DFT results

| compound | space group | case | functional | remark | result |
|---|---|---|---|---|---|
| CdZnSeS | R3m | - | HSE | - | enthalpy of formation -0.83 eV/atom |
| ZnSiN$_2$ (zinc silicon nitride) | I-42d | - | HSE | - | theoretical energy band gap 4.59 eV |
| ZrNb2C3 | P63/mmc | (20-21) surface | r²SCAN | - | specific surface energy 2.32 J/m^2 |
| Hf$_3$ZrB$_4$N | Pmmm | - | GGA-PBEsol | - | mean atomic volume 11.5 Å³ per atom |
| Cd$_2$ZnAlSi$_2$As$_5$S | P1 | - | r²SCAN | - | enthalpy of formation -0.38 eV/atom |
| NaLaCo$_4$P$_4$ | P4/mmm | - | r²SCAN | the magnetic order is undecided | total magnetic moment per atom 0.24 μB per atom |
| CuNiF$_6$ | P-1 | - | r2SCAN+U | - | bulk modulus B$_0$ 57 GPa |
| RaZrO$_3$ | Pm-3m | - | r²SCAN | - | bulk modulus B$_0$ 160 GPa |
| CaMg4SnBi2 | Amm2 | (010) surface | r²SCAN | - | specific surface energy 0.56 J/m^2 |
| RuAsSe | P2$_1$ | carriers: holes, per-atom: 0.1 | r²SCAN | - | r2SCAN T$_c$ for p-type doping of 0.1 holes per atom 11.9 K; superconducting T$_c$ from an anisotropic r2SCAN calculation at a hole concentration of 0.1 per atom 12.6 K; e-ph coupling parameter for 0.1 doped holes per atom using the r²SCAN functional 0.93; logarithmic average frequency of the Eliashberg function α²F(ω) from r2SCAN with 0.1 doped holes per atom 16.5 meV |
| Y$_2$Ti$_2$O$_7$ (yttrium dititanate) | P2$_1$ | - | HSE | - | theoretical E$_g$ (direct) 4.73 eV |
| TmBiO3 | R-3 | - | r²SCAN | - | enthalpy of formation -2.58 eV/atom |
| Si$_2$Te$_3$ (disilicon tritelluride) | P-31m | (10-12) surface | r2SCAN+rVV10 | - | specific surface energy 0.29 J/m^2 |
| Li$_2$MgHfNb$_2$W$_3$O$_{18}$ | P1 | - | r2SCAN, of the electrons alone, at long wavelengths | - | birefringence 0.069; refraction index 2.200 |
| LiSrAsO$_4$ | P6$_3$ | - | r²SCAN | - | mass density 4.08 g/cc; signed distance to the hull of all other phases (positive above) 20 meV/atom; cohesive energy 4.85 eV/atom |
| (02-21)-oriented Y$_4$NiRh$_2$Pd surface | R-3m | non-spin-polarized | GGA-PBEsol | - | specific surface energy 1.39 J/m^2 |